{"formula": "AlN", "sg": "P63mc", "case": "cleavage along the (11-20) plane, wurtzite, cleaved across the 1.55 Å interlayer spacing, mixed Al/N termination on both faces", "xc": "DFT (r2SCAN)", "remark": "not checked against measurements", "relaxed cleavage energy (sum over both faces, 1×1 cell) [J/m^2]": 5.07, "unrelaxed work of separation (both surfaces combined) [J/m^2]": 6.03, "ideal cleavage strength (rigid separation) [GPa]": 45.9, "opening δ at σ_max [Å]": 0.51, "unrelaxed work of separation per bond broken [eV]": 2.52}
{"formula": "a-InGaZnO (In:Ga:Zn = 1:2:1)", "case": "In atom (with a share of the trapped electrons; neighbours O at 2.10, 2.30, 2.37 and 2.59 Å; nearest metal In at 2.76 Å; 1.81 Å from the defect) at an O vacancy (charge 0; the missing O was bonded to 3 In; nearest metals In at 1.8 Å, In at 2.0 Å, In at 2.6 Å, Ga at 3.4 Å and Ga at 4.0 Å)", "xc": "LAK ΔSCF on r²SCAN geometries", "remark": "not checked against measurements; a learned potential made the glass; includes a lasting rearrangement of the glass", "In 3d core-level shift (CLS) from the mean In binding energy in the pristine film [eV]": -0.44}
{"formula": "W at the (10-12)[1-210] symmetric tilt grain boundary in hcp Ru", "case": "substituting for Ru 2.9 Å from the boundary plane, one solute atom per 0.69 nm²", "xc": "DFT (r2SCAN)", "remark": "this method missed its lab check", "solute segregation energy, referenced to a substitutional site in bulk Ru (negative values favour segregation) [eV]": -0.10}
{"formula": "Pca2₁ ZrO2 with 6.25% Sb on cation sites, compensated by vacancies on 1.56% of O sites", "case": "cell relaxed to zero stress, single Zr30Sb2O63 SQS, all units switched together through Pbcm, oxygen penetrating the cation planes", "xc": "DFT (r2SCAN)", "remark": "the same calculation in r2SCAN+rVV10 missed its lab check; real films switch at far lower fields", "Ec,int from the path's maximum slope, forward direction [MV/cm]": 13.9, "intrinsic coercive field for backward switching, from the steepest slope of the energy path [MV/cm]": 14.6}
{"formula": "the reaction BH2I* → BH2* + I* on Mo(321)", "xc": "harmonic transition-state theory on optB88-vdW//rev-vdW-DF2", "remark": "the same calculation in rev-vdW-DF2 missed its lab check on barriers; no saddle was found on the path", "log10 of the reverse reaction rate per site in s⁻¹ at unit coverages and 300 °C": 1.2, "log10 of the reaction probability per gas-surface collision at 300 °C": 0.0}
{"formula": "amorphous SiO2 surface with an OH density of 4.1 nm⁻²", "case": "reaction O-H* + HfCl4 → O-HfCl3* + HCl at a full inhibitor layer of (dimethylamino)trimethylsilane (bound by SiMe3(NMe2) + H* → SiC3H9* + C2H7N; 2.8 per nm²), cell footprint 1.45 nm²", "xc": "r²SCAN+rVV10", "remark": "one patch of a glass that a learned potential made; the slab has a lower form", "partial charge of the reacting O atom at the transition state from Bader analysis [e]": -1.50, "partial charge of the reacting H atom at the transition state from Bader analysis [e]": 0.44, "partial charge of the reacting Hf atom at the transition state from Bader analysis [e]": 2.53, "partial charge of the reacting Cl atom at the transition state from Bader analysis [e]": -0.46}
{"formula": "CH2CC(O)CHCCC/Ir(211)", "xc": "optB88-vdW//rev-vdW-DF2", "remark": "the same calculation in rev-vdW-DF2 missed its lab check", "E_f [CH4(g)/H2O(g)/H2(g) reference] [eV]": 8.10}
{"formula": "a-InGaZnO (In:Ga:Zn = 4:2:3)", "case": "In atom (bonded to 5 O; 3.87 Å from the defect) at an O vacancy holding one H (charge +1; as H on metal; the missing O was bonded to 2 In and 2 Zn; nearest metals Zn at 1.8 Å, Zn at 1.9 Å, In at 2.0 Å, In at 2.6 Å and In at 3.7 Å)", "xc": "DFT (r2SCAN)", "remark": "not checked against measurements; a learned potential made the glass; without the cell's charged background, about 0.2 eV higher per unit of positive charge; with the core hole its sign may differ", "initial-state ΔBE(In 1s) vs. the In mean in the defect-free film [eV]": -0.06, "initial-state contribution to the In 1s binding energy shift, referenced to the same atom with no defect present [eV]": 0.04}
{"formula": "near-interface O vacancy in interface model 2 of SiO2 on Si(001)", "case": "1.4 Å into the Si from interface 1, total charge 0, reaction: Si-Si + H2O → Si-OH + H-Si", "xc": "DFT (r2SCAN)", "remark": "one path at one site in one model; may include a change elsewhere in the stack; not checked against measurements", "energy barrier from the initial state to the transition state [eV]": 1.29, "backward barrier [eV]": 1.36, "EFS − EIS [eV]": -0.07}
{"formula": "4H-SiC", "sg": "P63mc", "case": "magnesium substitutional on silicon (MgSi), charge-state-specific ground-state geometry", "xc": "hybrid DFT (HSE06)", "remark": "not checked against measurements", "ΔEf (q = -2, EF = E_VBM) at a hydrostatic volume change ΔV/V0 = -1.5% [meV]": 176, "ΔEf (q = -2, EF = E_VBM) at a hydrostatic volume change ΔV/V0 = +1.5% [meV]": -176, "formation energy at -2% (001) biaxial strain relative to the unstrained crystal, charge state -2, Fermi level at the valence band maximum [meV]": 283, "formation energy at +2% (001) biaxial strain relative to the unstrained crystal, charge state -2, Fermi level at the valence band maximum [meV]": -652, "ΔE_form (-1% strain, uniaxial stress ∥ [100], q = -2, EF at VBM, most stable orientation) [meV]": -48, "ΔE_form (+1% strain, uniaxial stress ∥ [100], q = -2, EF at VBM, most stable orientation) [meV]": -166}
{"formula": "wurtzite AlN with B on 8.33% of the cation sites", "case": "(0001) film at -1% biaxial strain, one quasi-random Al44B4N48 cell, single domain", "xc": "DFT (r2SCAN)", "remark": "not checked against measurements", "piezoelectric constant e33 [C/m2]": 1.10, "piezoelectric constant e31 [C/m2]": -0.58, "piezoelectric constant e15 [C/m2]": -0.31, "effective e31 of a clamped film [C/m2]": -0.87}
{"formula": "interstitial Cu in amorphous GeSe", "case": "charge state 0, averaged over the lowest-energy site in each cell", "xc": "PBEsol on r²SCAN geometries", "remark": "not checked against measurements; a learned potential made the glass; charge or spin leaves the guest in some cells; an electronic state is unsure", "solution energy with respect to elemental bulk Cu [eV]": 0.11, "solution energy relative to a free Cu atom [eV]": -3.96}
{"formula": "Nb4B3C2", "sg": "Cmcm", "case": "relaxed using the r2SCAN functional, c the shortest axis and b the longest", "xc": "DFT-PBEsol", "ρ₀λ product along a (constant mean free path approximation) [×10⁻¹⁶ Ω m²]": 16.5, "ρλ along the b axis at constant λ [×10⁻¹⁶ Ω m²]": 61.2, "ρ₀λ product along c (constant mean free path approximation) [×10⁻¹⁶ Ω m²]": 15.6, "ρ·λ (constant-MFP model, with ρ taken as 3/Tr σ) [×10⁻¹⁶ Ω m²]": 21.2}
{"formula": "wurtzite Al0.75Sc0.25N with Si on 4.17% of the cation sites and C on 4.17% of the anion sites", "case": "zero external stress, random alloy modelled by one Al34Sc12Si2C2N46 SQS", "xc": "DFT (r2SCAN)", "remark": "the same calculation in r2SCAN+rVV10 missed its lab check", "k_t² [%]": 16.6}
{"formula": "Co(acac) adsorbed on Co(0001)", "case": "acac: acetylacetonate", "xc": "RPBE//rev-vdW-DF2", "remark": "the same calculation in rev-vdW-DF2 missed its lab check", "E_form using solid Co and CH4, H2O and H2 gases as references [eV]": 7.58}
{"formula": "gaseous SiHBr2", "case": "name: dibromosilyl radical", "xc": "ωB97X-D3(BJ)", "Si–H distance [Å]": 1.485, "distance from central Si to ligand Br [Å]": 2.205, "Br-Si-Br bond angle [deg]": 110, "Br-Si-H bond angle [deg]": 108}